{"formula": "ScInGaN₃", "sg": "P3m1", "case": "neutral gallium vacancy (site 2 of 2), 36-atom simulation cell", "xc": "PBEsol", "remark": "doubtful: the cell isn't fully relaxed", "net spin moment of the cell [μB]": 0.120, "largest spin moment on one atom [μB]": 0.593}
{"formula": "Sc₄Ta₂B₃C", "sg": "P1", "xc": "MS-B86bl", "remark": "doubtful: it includes the strain energy of another functional's geometry", "energy of mixing from Sc2TaC2 and Sc2TaB2 in the C2/c structure [meV/atom]": -2.295}
{"formula": "ordered Cd₀.₆Zn₀.₄Se₀.₄Te₀.₆(100) slab", "sg": "Imm2", "case": "6.5 Å thick layer", "xc": "HSE12s", "calculated band gap [eV]": 2.10}
{"formula": "LiMnF4", "sg": "P21/c", "case": "(010) surface, 7.0 Å film", "xc": "HSEsol", "ionization energy [eV]": 9.30}
{"formula": "MnGaGe", "sg": "P4/nmm", "case": "Sn substituting for Ga, 1 in 8", "xc": "HISS", "remark": "doubtful", "net spin moment of the cell [μB]": 32.96}
{"formula": "Pt₂B", "sg": "P6₃/mmc", "xc": "LDA", "density of states within about 0.4 eV of the Fermi level [states/eV per atom]": 0.509}
{"formula": "Al₂Si₂S₃O₃", "sg": "P1", "xc": "LDA", "hole mass (harmonic mean over directions) [m_e]": 1.114}
{"formula": "Ta₃W₂Mo₃(100) slab", "sg": "Immm", "case": "4.8 Å thick layer", "xc": "PET-OMat-S (machine-learned potential)", "surface energy [J/m2]": 3.33}
{"formula": "SrMgZn", "sg": "P4/nmm", "case": "(001) surface, 8.0 Å film", "xc": "HSE06", "remark": "doubtful", "density of states within about 0.2 eV of the Fermi level [states/eV per atom]": 0.683}
{"formula": "tetragonal SrHfO3", "sg": "I4/mcm", "case": "Zr substituting for Sr, 1 in 8", "xc": "MACE-MPA-0 (machine-learned potential)", "substitution energy [eV]": 2.95}
{"formula": "ScZr₁₂Zn₃", "sg": "P4/mmm", "case": "substitutional hafnium impurity at the zirconium site (site 3 of 5), 1 out of 24", "xc": "SOGGA", "remark": "doubtful: it includes the strain energy of another functional's geometry", "substitution energy [eV]": 0.11}
{"formula": "CrAu4", "sg": "I4/m", "xc": "r2SCAN", "net magnetic moment [μB/atom]": 0.82}
{"formula": "YHf₂N₃", "sg": "P3̄m1", "xc": "PBEsol", "formation energy [eV/atom]": -1.91}
{"formula": "Tl2HfSe3", "sg": "P21/m", "case": "sheet, 1 layer", "xc": "r2SCAN+rVV10", "mean electron effective mass [m_e]": 0.54}
{"formula": "HfFeGe", "sg": "P4/nmm", "xc": "HSE06", "density of states within about 0.2 eV of the Fermi level [states/eV per atom]": 0.359}
{"formula": "SrCaGe(100) slab", "sg": "P4/nmm", "case": "17.1 Å thick layer", "xc": "HISS", "electron affinity [eV]": 2.44}
{"formula": "CsCl-type RuSi", "sg": "Pm3̄m", "case": "substitutional platinum impurity at the silicon site, 1 out of 16", "xc": "LDA", "density of states within about 0.4 eV of the Fermi level [states/eV per atom]": 0.269}
{"formula": "Hf₂Rh₆C", "sg": "Fm3̄m", "xc": "vdW-DF3-opt1", "remark": "doubtful: it includes the strain energy of another functional's geometry", "formation energy [eV/atom]": -0.76}
{"formula": "TaMoCo₅Al", "sg": "Amm2", "xc": "LDA", "density of states within about 0.4 eV of the Fermi level [states/eV per atom]": 0.868}
{"formula": "CaLa₂Zn₃", "sg": "P4/mmm", "case": "substitutional lithium impurity at the zinc site (next to 4 Ca and 4 La), 1 out of 12", "xc": "HSE06", "substitution energy [eV]": 0.46}
{"formula": "ordered Sc₀.₅In₀.₂₅Ga₀.₂₅N", "sg": "R3m", "case": "neutral indium antisite on the gallium site, relative to the pure elements, supercell of 32 atoms", "xc": "r2SCAN", "formation energy [eV]": 0.65}
{"formula": "HfMoSb4", "sg": "Cm", "case": "(010) surface, 3.6 Å film", "xc": "LDA", "remark": "doubtful: it includes the strain energy of another functional's geometry", "surface energy [J/m2]": 1.23}
{"formula": "VNi3", "sg": "P63/mmc", "xc": "LDA", "density of states within about 0.4 eV of the Fermi level [states/eV per atom]": 0.914}
{"formula": "zircon-type ScVO₄", "sg": "I4₁/amd", "case": "substitutional carbon impurity at the oxygen site, 1 out of 24", "xc": "MS0", "remark": "doubtful: it includes the strain energy of another functional's geometry", "substitution energy [eV]": 8.22}
{"formula": "BaZn₂(110) slab", "sg": "Imma", "case": "4.2 Å thick layer", "xc": "AM05", "remark": "doubtful: it includes the strain energy of another functional's geometry", "surface energy [J/m2]": 0.96}
{"formula": "Cu₂HgGeS₃Se", "sg": "Cm", "xc": "PBEsol", "lowest optical phonon at the zone centre (negative if imaginary) [cm⁻¹]": 39.89}
{"formula": "PuTe2", "sg": "P4/nmm", "case": "(001) surface, 8.7 Å film", "xc": "r2SCAN", "density of states within about 0.2 eV of the Fermi level [states/eV per atom]": 1.009, "spin polarisation near the Fermi level [%]": 87.37, "largest spin moment on one atom [μB]": 5.147}
{"formula": "MgCoF₅", "sg": "C2/c", "xc": "PBEsol", "remark": "not the ground state", "largest spin moment on one atom [μB]": 3.052}
{"formula": "V₅P₃", "sg": "P6₃/mcm", "case": "neutral interstitial carbon, 32-atom supercell, P-rich conditions", "xc": "PBEsol", "formation energy [eV]": -1.36}
{"formula": "Bi2Sb2STe5", "case": "sheet", "xc": "r2SCAN+D3(BJ)", "ionization energy [eV]": 5.27}
{"formula": "PbMn₂Cl₆(101̄1) slab", "sg": "P3̄1m", "case": "12.4 Å thick layer", "xc": "HSE06", "surface energy [J/m2]": 0.16}
{"formula": "RhAgTe₄", "sg": "P2/m", "case": "substitutional cadmium impurity at the silver site, 1 out of 4", "xc": "r2SCAN", "density of states within about 0.4 eV of the Fermi level [states/eV per atom]": 0.358}